{"compound": "aqueous cleavage of the Si-H bond of Si(AsH2)(SiH3)(OH)-H (a cluster model of silicon with arsenic) by F⁻", "system": "1 M etchant, 3 more waters treated explicitly, associative channel", "method": "ωB97M-V/SMD//B3LYP-D4", "remark": "this method missed its lab check; in ωB97M-V/SMD it lies below a neighboring minimum, so is no barrier from that side", "Gibbs energy of the third transition state relative to the separated reactants (H transfer, 25 °C) [kJ/mol]": 59.8}
{"compound": "aqueous-phase attack of the OH⁻ ion that cleaves the Si–N bond of Si(OH)3-NH2 (a cluster representing silicon nitride)", "system": "1 further explicit water, etchant at 1 mol/L, associative path", "method": "DLPNO-CCSD(T)/CBS//B3LYP-D4 plus ωB97M-V/SMD solvation", "remark": "this method missed its lab check; in ωB97M-V/SMD it lies below a neighboring minimum, so is no barrier from that side; with so few waters the separated reactants lie too high, so the etchant seems too reactive", "Gibbs energy of the third transition state relative to the separated reactants (H transfer, 25 °C) [kJ/mol]": -6.9, "Gibbs energy of the fourth transition state relative to the separated reactants (Si-N breaks, 25 °C) [kJ/mol]": -10.2}
{"compound": "the aqueous cleavage of the Si-O bond of Si(OH)F2-OSiH3 (a cluster model of SiO2) by water (helped by H2PO4⁻)", "system": "3 further explicit waters, etchant at 1 mol/L, associative path", "method": "ωB97M-V/C-PCM//B3LYP-D4", "remark": "this method missed its lab check; in ωB97M-V/SMD it lies below a neighboring minimum, so is no barrier from that side", "Gibbs energy of the third transition state relative to the separated reactants (H transfer, 25 °C) [kJ/mol]": 27.8}
{"compound": "aqueous-phase attack of the HF2⁻ ion that cleaves the Si–N bond of Si(NH2)3-NHSiF3 (a cluster representing silicon nitride)", "system": "1 M etchant, 3 more waters treated explicitly, associative channel", "method": "ωB97M-V/C-PCM//B3LYP-D4", "remark": "this method missed its lab check; in ωB97M-V/SMD it lies below a neighboring minimum, so is no barrier from that side", "Gibbs energy of the third transition state relative to the separated reactants (Si-N breaks and H transfer, 25 °C) [kJ/mol]": 56.9}
{"compound": "the aqueous cleavage of the Si-N bond of SiF3-N(SiH3)2 (a cluster model of silicon nitride) by H2SO4", "system": "3 further explicit waters, etchant at 1 mol/L, its parts already together, associative path", "method": "PBE0-D3(BJ)/SMD//B3LYP-D4", "remark": "this method missed its lab check; in ωB97M-V/SMD it lies below a neighboring minimum, so is no barrier from that side", "Gibbs energy of the third transition state relative to the separated reactants (H transfer, 25 °C) [kJ/mol]": 37.9}
{"compound": "the aqueous cleavage of the Si-O bond of Si(OSiH3)F2-OSiH3 (a cluster model of SiO2) by water (helped by HF)", "system": "3 further explicit waters, etchant at 1 mol/L, associative path", "method": "ωB97M-V/C-PCM//B3LYP-D4", "remark": "this method missed its lab check; in ωB97M-V/SMD it lies below a neighboring minimum, so is no barrier from that side", "Gibbs energy of the third transition state relative to the separated reactants (H transfer, 25 °C) [kJ/mol]": 63.6}
{"compound": "breaking of the Si-O bond in a cluster model of SiO2, Si(OH)3-OSiH3, on reaction with HF in the aqueous phase", "system": "1 M etchant, 6 more waters treated explicitly, associative channel", "method": "ωB97M-V/C-PCM//B3LYP-D4", "remark": "this method missed its lab check; in ωB97M-V/SMD it lies below a neighboring minimum, so is no barrier from that side", "Gibbs energy of the third transition state relative to the separated reactants (Si-O breaks, 25 °C) [kJ/mol]": 39.7}
{"compound": "breaking of the Si-Ge bond in a cluster model of SiGe, Si(SiH3)2(OH)-GeH3, on reaction with HF in the aqueous phase", "system": "1 M etchant, 3 more waters treated explicitly, associative channel", "method": "r2SCAN-D4/SMD//B3LYP-D4", "remark": "this method missed its lab check; in ωB97M-V/SMD it lies below a neighboring minimum, so is no barrier from that side", "Gibbs energy of the third transition state relative to the separated reactants (2 H transfers, 25 °C) [kJ/mol]": 46.9}
{"compound": "two-HF pathway for Si–O cleavage in the Si(OH)F2-OSiH3 model of SiO2 in aqueous solution", "system": "associative route in 1 M pre-associated etchant with 3 extra explicit solvent waters", "method": "PBE0-D3(BJ)/SMD//B3LYP-D4", "remark": "this method missed its lab check; in ωB97M-V/SMD it lies below a neighboring minimum, so is no barrier from that side", "Gibbs energy of the third transition state relative to the separated reactants (4 H transfers, 25 °C) [kJ/mol]": 29.2, "Gibbs energy of the fifth transition state relative to the separated reactants (H transfer, 25 °C) [kJ/mol]": 8.8}
{"compound": "aqueous reaction of H3PO4 with the Ga-silicate model cluster [Ga(OH)3-OSi(OH)3]⁻ to break the Ga-O bond", "system": "3 added explicit waters, c(etchant) = 1 mol/L, via initial addition of the new group to the metal", "method": "LC-ωPBE-D3(BJ)/SMD//B3LYP-D4", "remark": "this method missed its lab check; no saddle was found, so a constrained structure stands in for it; includes the metal's uptake of water; the metal may hold too few waters; forms with a further bridge, which can be much lower, were left out", "Gibbs energy of the third transition state relative to the separated reactants (Ga-O breaks, 25 °C) [kJ/mol]": -8.5}
{"compound": "the aqueous cleavage of the Si-Si bond of Si(SiH3)2(OH)-SiH3 (a cluster model of silicon) by H2F3⁻", "system": "3 further explicit waters, etchant at 1 mol/L, associative path", "method": "r2SCAN-D4/SMD//B3LYP-D4", "remark": "this method missed its lab check; in ωB97M-V/SMD it lies below a neighboring minimum, so is no barrier from that side", "Gibbs energy of the third transition state relative to the separated reactants (Si-F forms and 5 H transfers, 25 °C) [kJ/mol]": 53.4}
{"compound": "reaction of Ti(OH)3-NHTi(OH)3 (a model cluster for the oxidized titanium nitride surface) with H2O2 in water that breaks the Ti–N bond without O–O cleavage", "system": "3 added explicit waters, c(etchant) = 1 mol/L, via initial addition of the new group to the metal", "method": "PBE0-D3(BJ)/SMD//B3LYP-D4", "remark": "this method missed its lab check; in ωB97M-V/SMD it lies below a neighboring minimum, so is no barrier from that side; includes the metal's uptake of water; the metal may hold too few waters; forms with a further bridge, which can be much lower, were left out", "Gibbs energy of the third transition state relative to the separated reactants (Ti-O forms and H transfer, 25 °C) [kJ/mol]": -30.7}
{"compound": "the aqueous cleavage of the Si-N bond of Si(NH2)3-NHSi(CH3)3 (a cluster model of SiCN) by water (helped by H3PO4)", "system": "3 further explicit waters, etchant at 1 mol/L, associative path", "method": "LC-ωPBE-D3(BJ)/SMD//B3LYP-D4", "remark": "this method missed its lab check; in ωB97M-V/SMD it lies below a neighboring minimum, so is no barrier from that side", "Gibbs energy of the third transition state relative to the separated reactants (H transfer, 25 °C) [kJ/mol]": -67.9}
{"compound": "aqueous-phase attack of the OH⁻ ion that cleaves the Si–N bond of Si(NH2)3-NHSiH3 (a cluster representing silicon nitride)", "system": "1 M etchant, 3 more waters treated explicitly, associative channel", "method": "LC-ωPBE-D3(BJ)/SMD//B3LYP-D4", "remark": "this method missed its lab check; in ωB97M-V/SMD it lies below a neighboring minimum, so is no barrier from that side", "Gibbs energy of the third transition state relative to the separated reactants (Si-N breaks, 25 °C) [kJ/mol]": 68.3}
{"compound": "the aqueous cleavage of the B-N bond of B(OH)2-NHBH2 (a cluster model of boron nitride) by HF2⁻", "system": "3 further explicit waters, etchant at 1 mol/L, associative path", "method": "ωB97M-V/SMD//B3LYP-D4", "remark": "this method missed its lab check; in ωB97M-V/SMD it lies below a neighboring minimum, so is no barrier from that side", "Gibbs energy of the third transition state relative to the separated reactants (B-N breaks, 25 °C) [kJ/mol]": 57.4}
{"compound": "the aqueous cleavage of the Si-N bond of Si(OH)3-N(SiH3)2 (a cluster model of silicon nitride) by F⁻", "system": "3 further explicit waters, etchant at 1 mol/L, associative path", "method": "ωB97M-V/C-PCM//B3LYP-D4", "remark": "this method missed its lab check; in ωB97M-V/SMD it lies below a neighboring minimum, so is no barrier from that side", "Gibbs energy of the third transition state relative to the separated reactants (Si-N breaks and H transfer, 25 °C) [kJ/mol]": 70.2}